DFT results

* amorphous In-Ga-Zn-O (In:Ga:Zn = 1:4:1), O atom (bonded to 2 In and 2 Ga; 3.33 Å from the defect) at an O vacancy holding two H (charge +2; as one H on metal and a hydroxyl; the missing O was bonded to 1 In, 1 Ga and 2 Zn; nearest metals Zn at 1.9 Å, Zn at 2.0 Å, Ga at 2.2 Å, In at 2.4 Å and Ga at 3.5 Å): LAK on r2SCAN geometries (remark: such values missed their lab check; a learned potential made the glass; the structure isn't a minimum in HSE06) quadrupole coupling C_Q of ¹⁷O -2.52 MHz
* Zn_4/4H-SiC(0001) with each topmost Si atom capped by one H, energetically preferred 3D or upright adsorption geometry: r2SCAN+rVV10 shortest Zn-Zn distance within the cluster 2.58 Å, shortest distance to a surface H atom 3.07 Å, net Bader charge on the cluster 0.05 e, net Hirshfeld spin moment on the cluster 0.0 μB, adhesion energy against the free cluster frozen in this shape (positive if bound) 0.32 eV
* I-covered Ir(100) at a coverage of 6.8 I atoms/nm², starting from the clean surface, reaction 1/2 I2(g) → I(surface), cell area 1.18 nm²: rev-vdW-DF2//r2SCAN+rVV10 (remark: r2SCAN+rVV10 missed its lab check) mean reaction energy (from zero up to this coverage) -1.88 eV, mean reaction energy (from 3.4 per nm² up to this coverage) -1.43 eV
* wurtzite GaN (P63mc), nearest-neighbor B_Ga–Mn_Ga pair, charge -1, spin 5/2, about C1 symmetry, nucleus: Mn with 4 N at 2.07 to 2.12 Å, part of the defect and with the most spin: PBEsol on HSE06 geometries (remark: transition-metal guests' couplings missed their lab check; the orbital term is left out, and may be large) isotropic ⁵⁵Mn hyperfine coupling a -82.6 MHz, axial ⁵⁵Mn hyperfine coupling b (A∥ = a + 2b) -1.13 MHz
* hexagonal La2O3, Fe_La, net magnetization 4 μB (q = -1), 3 μB (q = -2): HSE06 (remark: it has rearranged away from the named sites; one vibration describes it poorly; such values missed their lab check) Huang Rhys factor (charge -1, from the geometry of charge -2) 41, effective phonon energy (charge -1, along the -1/-2 configuration coordinate) 38 meV, effective phonon energy (charge -2, along the -1/-2 configuration coordinate) 19 meV
* single germanium atom supported on bare α-Al2O3(0001): r2SCAN+rVV10 distance to the nearest O atom (at its lowest site) 1.93 Å, height above the clean surface's outermost atom (at its lowest site) 1.69 Å, Bader charge (at its lowest site) 0.11 e, magnitude of its Hirshfeld spin moment (at its lowest site) 0.00 μB
* exchange reaction BHBr2(g) + AlH3(g) → BH2Br(g) + AlH2Br(g): PBE0-D3(BJ)//ωB97X-D3(BJ) (remark: not checked against measurements) reaction enthalpy at 298 K -82.2 kJ/mol
* SiO2(101) surface in the α-cristobalite phase with a silanol number of 4.9 OH/nm² (single silanols), etch step (*O)3SiF + HF(g) → (*O)2SiF2 + *OH (HF breaking the Si-O back bond; biaxially strained by -2%), in-plane cell area of 1.57 nm²: transition-state theory on HSE06-D3(BJ)//r2SCAN+rVV10 with a ωB97M-V cluster correction (remark: r2SCAN+rVV10 missed its lab check on barriers; a lower path may exist) log10 of the rate of crossing the barrier in s⁻¹ (from the gas at 1 Torr, per free site, 25 °C) -16.0, log10 of the rate of crossing the barrier in s⁻¹ (from the gas at 1 Torr, per free site, 250 °C) -8.1, log10 of the rate of crossing the barrier in s⁻¹ (from the gas at 1 Torr, per free site, 600 °C) -3.8, log10 of the rate constant of crossing the barrier in s⁻¹ (from the adsorbed state, 25 °C) -15.9, log10 of the rate constant of crossing the barrier in s⁻¹ (from the adsorbed state, 250 °C) -3.8, log10 of the rate constant of crossing the barrier in s⁻¹ (from the adsorbed state, 600 °C) 2.6
* freestanding (001)-oriented HfO2 thin film 6 cation layers thick, cut from the ferroelectric orthorhombic Pca2_1 phase, polar c axis, 1 HF adsorbed on each surface per 26 Å² cell, surfaces labeled by the as-cut polarization: r2SCAN+rVV10 (remark: not checked against measurements; the film left that phase as it relaxed, and what it became depends on the search) excess stress per face along the cell's 5.01 Å edge (positive if tensile) -3.28 N/m, excess stress per face perpendicular to the cell's 5.01 Å edge (positive if tensile) 4.55 N/m, magnitude of the shear excess stress per face along the cell's 5.01 Å edge 1.65 N/m
* Si dangling bond with three N back-bonds plus an added F atom near the interface between Si3N4 and the polar faces of GaN, interface 2, GaN (000-1) (N face)/amorphous Si3N4, d = 5.1 Å into the Si3N4: r2SCAN (remark: one site in one model; the site was built around H, so may be tight; a lower structure may be missing; not checked against measurements) binding energy (positive if bound) relative to a free F atom (charge 0 before and after) 6.69 eV, binding energy (positive if bound) relative to a free F atom (Fermi level at the VBM of GaN) 5.71 eV, binding energy (positive if bound) relative to a free F atom (Fermi level at mid-gap of GaN) 6.69 eV, binding energy (positive if bound) relative to a free F atom (Fermi level at the CBM of GaN) 6.69 eV
* the second intermediate in the aqueous cleavage of the Si-N bond of SiF3-NHSi(OH)3 (a cluster model of silicon nitride) by acid hydrolysis with H3O⁺, 3 further explicit waters, etchant at 1 mol/L, associative path; at this point: adduct: B3LYP-D4/C-PCM Si-N distance (bond to the leaving group) 1.721 Å, Si-O distance (new bond) 1.690 Å, angle between the new bond and the bond to the leaving group 121 degrees
* second transition state in the aqueous oxidation of the Ge-Si bond of Ge(OH)-Si at a corner of a ten-atom cage cut from silicon and capped with H, as on a (111) face, with Si elsewhere (a cluster model of SiGe) by HO2⁻, 3 further explicit waters, etchant at 1 mol/L, multistep oxidation; at this point: Ge-O forms, Ge-Si breaks and O-O breaks: B3LYP-D4/C-PCM Ge-Si distance (bond to the leaving group) 2.850 Å, magnitude of the imaginary frequency 255 cm-1, Ge-O distance (forming bond) 2.562 Å, angle between the forming bond and the bond to the leaving group 37 degrees